{"compound": "Li2MgCl4", "space_group": "Cmmm", "system": "on the lattice of Li2MgBr4", "method": "GGA-PBEsol", "calculated Eg^dir [eV]": 5.212}
{"compound": "Cd1 O5 Te2", "space_group": "C2/c", "method": "SevenNet-l3i5+D3(BJ) (machine-learned potential)", "E_f [eV atom⁻¹]": -1.11}
{"compound": "Ag1 Ga2 Sc2", "space_group": "P4/mbm", "method": "r2SCAN meta-GGA", "atomic volume [Å³ per atom]": 18.9}
{"compound": "KHf3O2", "space_group": "Immm", "method": "SevenNet-0 (machine-learned potential)", "remark": "doubtful: it relaxed to a cell whose proportions differ from the given one's by over 8%", "atomic volume [Å³ per atom]": 16.4}
{"compound": "Ag2 Ba1 Se2 Si1 Te2", "space_group": "Fmm2", "system": "uniaxial strain ε = +3% along [001]", "method": "PET-OMAD-S (machine-learned potential)", "atomic volume [Å³ per atom]": 28.5}
{"compound": "BaYO6I", "space_group": "P312", "method": "GGA-PBEsol", "electron band mass [mₑ]": 0.61}
{"compound": "Ca2 Ga4 Na1", "space_group": "Immm", "method": "optPBE-vdW", "density of states within about 0.2 eV of the Fermi energy [states/eV per atom]": 0.446}
{"compound": "FeNi4Ga3", "space_group": "P4/mmm", "method": "GGA-PBEsol", "volumetric mass density [g/cm³]": 8.910, "mean nearest-neighbour distance [Å]": 2.480, "lattice parameter a [Å]": 2.718, "cell parameter along the c axis [Å]": 12.60, "average Ga-site bond length (12 nearest neighbors) [Å]": 2.564}
{"compound": "Na5 Np1 O6", "space_group": "C2/m", "system": "+2.25% biaxial strain in (100), no Poisson relaxation", "method": "r2SCAN+D3(BJ)+SOC", "energy relative to the unstrained structure [meV per atom]": 5.785, "⟨σ∥⟩ (tension positive) [GPa]": 3.120}
{"compound": "C₂₂H₁₂Te₄", "space_group": "P1̄", "method": "rVV10", "remark": "without LO-TO splitting", "highest optical phonon frequency at Γ [cm⁻¹]": 3111}
{"compound": "A15 Mo3Al", "space_group": "Pm-3n", "method": "EAM (force field)", "atomic volume [Å³ per atom]": 16.5}
{"compound": "RbKCdO2", "space_group": "I4mm", "method": "r2SCAN meta-GGA", "calculated Eg^dir [eV]": 1.994}
{"compound": "Br4 C1", "space_group": "I4̄2m", "method": "HISS+SOC", "calculated Eg^dir [eV]": 4.846}
{"compound": "Zr4S6SeTe", "space_group": "P3m1", "system": "on the lattice of Pt4S6SeTe", "method": "rev-vdW-DF2", "calculated E_gap [eV]": 0.00}
{"compound": "Al3 Co4 Ti1", "space_group": "P4/mmm", "system": "under biaxial strain of +2.4% in the (110) plane", "method": "vdW-DF3-opt1", "density of states within about 0.2 eV of the Fermi energy [states/eV per atom]": 0.592}
{"compound": "TaCo2Al5", "space_group": "I4/mmm", "system": "at 6 GPa", "method": "r2SCAN meta-GGA", "lattice parameter a [Å]": 3.851, "cell parameter along the c axis [Å]": 14.05, "volumetric mass density [g/cm³]": 6.911, "mean nearest-neighbour distance [Å]": 2.451}